DFT results

Q: What does revPBE give for a (10-10) slab of NZr [P63/mmc] (8.2 Å film)?
A: The density of states within about 0.2 eV of the Fermi energy is 0.367 states/eV per atom.

Task: estimate the DFT (LDA) result for ordered Hf0.5Zr0.5STe [Pm].
Answer: density of states within about 0.2 eV of the Fermi energy 0.219 states/eV per atom

Q: What does DFT (LDA) give for ClFeO [Pmmn] (remark: not the ground state)?
A: The density of states within about 0.2 eV of the Fermi energy is 1.234 states/eV per atom, the spin polarization near E_F is -45.70 % and the maximum local spin moment is 3.073 μB.

Q: What does DFT-PBE give for ordered W0.5Mo0.5Si2 [C2/m]?
A: The density of states within about 0.2 eV of the Fermi energy is 0.081 states/eV per atom.

Q: What does DFT-PBEsol give for a (1 1 0) slab of Al4Ni3Pt [P4/mmm] (6.1 Å film)?
A: The density of states within about 0.2 eV of the Fermi energy is 0.440 states/eV per atom.

Task: estimate the DFT-PBE result for a (0 1 0) slab of CoFe [Cmmm] (8.1 Å film).
Answer: density of states within about 0.2 eV of the Fermi energy 0.896 states/eV per atom, spin polarization near E_F -69.13 % and maximum local spin moment 2.854 μB

Task: estimate the DFT-r2SCAN result for Co3IrRu [I4mm].
Answer: density of states within about 0.2 eV of the Fermi energy 1.021 states/eV per atom, spin polarization near E_F -41.51 % and maximum local spin moment 1.936 μB

Q: What does DFT-PBEsol give for ordered W0.25Mo0.75 [Cmmm]?
A: The density of states within about 0.2 eV of the Fermi energy is 0.579 states/eV per atom and the mean Fermi velocity ⟨v_F⟩ is 7.354 10⁵ m/s.

Task: estimate the DFT-PBE result for a (1 1 0) slab of AgCo2Cu [P4mm] (7.6 Å film).
Answer: density of states within about 0.2 eV of the Fermi energy 0.709 states/eV per atom, spin polarization near E_F -52.49 % and maximum local spin moment 1.832 μB

Task: estimate the DFT-PBE result for a (0 1 0) slab of ordered W0.6Mo0.4 [Fmmm] (9.0 Å film).
Answer: density of states within about 0.2 eV of the Fermi energy 0.856 states/eV per atom

Q: What does DFT-PBE give for Fe2Co5 [C2/m]?
A: The density of states within about 0.2 eV of the Fermi energy is 0.889 states/eV per atom, the spin polarization near E_F is -64.94 % and the maximum local spin moment is 2.605 μB.

Task: estimate the PBE+D3(BJ) result for a nanosheet of NbS6W2 [Cm] (2 layers).
Answer: density of states within about 0.2 eV of the Fermi energy 0.389 states/eV per atom

Q: What does DFT-PBEsol give for a (1 1 1) slab of NaTh3 [Pm-3m] (14.3 Å film) (remark: doubtful)?
A: The density of states within about 0.2 eV of the Fermi energy is 1.448 states/eV per atom.

Q: What does DFT (LDA) give for TaNb2CN2 [Immm]?
A: The density of states within about 0.2 eV of the Fermi energy is 0.419 states/eV per atom, the Voigt–Reuss–Hill shear modulus is 164.6 GPa, the Young's modulus (Voigt–Reuss–Hill average) is 425.8 GPa, the Voigt-Reuss-Hill Poisson ratio ν_VRH is 0.294, the longitudinal sound speed in the polycrystalline material is 7.262 km s⁻¹ and the transverse elastic wave velocity in the polycrystal is 3.924 km s⁻¹.

Task: estimate the DFT-PBE result for NiAs-type SnCu [P63/mmc].
Answer: density of states within about 0.2 eV of the Fermi energy 0.316 states/eV per atom and mean Fermi velocity ⟨v_F⟩ 11.89 10⁵ m/s

Q: What does optB86b-vdW give for a (110) film of CaAu2Cd (about 7 Å thick, with Mg for the outermost Ca) (remark: doubtful)?
A: The density of states within about 0.2 eV of the Fermi energy is 0.350 states/eV per atom.

Task: estimate the DFT-PBE result for Li5Mg [P-62m].
Answer: density of states within about 0.2 eV of the Fermi energy 0.467 states/eV per atom

Task: estimate the PW91 result for a (1 1 0) slab of B2 FeRh (6.3 Å film).
Answer: density of states within about 0.2 eV of the Fermi energy 0.875 states/eV per atom, spin polarization near E_F -47.78 % and maximum local spin moment 3.215 μB

Task: estimate the DFT-PBEsol result for a (10-11) slab of GeSb2Te4 [R-3m] (11.3 Å film) (remark: doubtful).
Answer: density of states within about 0.2 eV of the Fermi energy 0.454 states/eV per atom

Q: What does DFT-PBEsol give for a (0 0 1) slab of GaIn2 [I4/mmm] (18.9 Å film)?
A: The density of states within about 0.2 eV of the Fermi energy is 0.416 states/eV per atom.

Task: estimate the DFT-PBE result for orthorhombic P2W.
Answer: density of states within about 0.2 eV of the Fermi energy 0.181 states/eV per atom

Task: estimate the DFT-PBEsol result for a (1 1 0) slab of CuO2Pt [Pmna] (4.9 Å film).
Answer: density of states within about 0.2 eV of the Fermi energy 0.664 states/eV per atom

Task: estimate the AM05 result for a (10-10) slab of Ga4Li2PtRh [R-3m] (3.8 Å film).
Answer: density of states within about 0.2 eV of the Fermi energy 0.552 states/eV per atom

Task: estimate the RPBE+U result for a (0 0 1) slab of CuO3Sr2 [Immm] (19.0 Å film) (remark: doubtful).
Answer: density of states within about 0.2 eV of the Fermi energy 0.122 states/eV per atom

Task: estimate the DFT-PBEsol result for a (1 0 0) slab of GeNiPtSi [Pmn21] (5.3 Å film).
Answer: density of states within about 0.2 eV of the Fermi energy 0.531 states/eV per atom

Q: What does DFT-PBEsol give for CSTa2 [R-3m]?
A: The density of states within about 0.2 eV of the Fermi energy is 0.328 states/eV per atom and the mean Fermi velocity ⟨v_F⟩ is 5.646 10⁵ m/s.

Q: What does DFT-PBE give for the (110) surface of Mn2NiZn [P4/mmm] (8.2 Å film)?
A: The density of states within about 0.2 eV of the Fermi energy is 0.602 states/eV per atom, the spin polarization near E_F is -24.67 % and the maximum local spin moment is 3.777 μB.

Task: estimate the LDA (VWN) result for a nanosheet of NbSSe [R3m] (4 layers).
Answer: density of states within about 0.2 eV of the Fermi energy 0.890 states/eV per atom

Q: What does vdW-DF give for a (010)-cut slab of Mo2W (about 9 Å thick ({110} on the underlying cubic axes), with Ta for the outermost Mo)?
A: The density of states within about 0.2 eV of the Fermi energy is 0.721 states/eV per atom.

Task: estimate the DFT-r2SCAN result for η2-AlCu.
Answer: density of states within about 0.2 eV of the Fermi energy 0.193 states/eV per atom

Task: estimate the DFT-PBEsol result for a (001)-cut slab of ordered In0.5Ga0.5Bi (about 15 Å thick, with As for the outermost Bi).
Answer: density of states within about 0.2 eV of the Fermi energy 0.381 states/eV per atom

Task: estimate the DFT-PBEsol result for a (100)-cut slab of AgOPTh (about 8 Å thick (on the ordered crystal's own axes)).
Answer: density of states within about 0.2 eV of the Fermi energy 0.132 states/eV per atom